{"compound": "TiPtSi", "space_group": "Pnma, #62", "system": "+2% biaxial strain in the (010) plane", "method": "PBEsol", "volume [Å³/atom]": 14.8}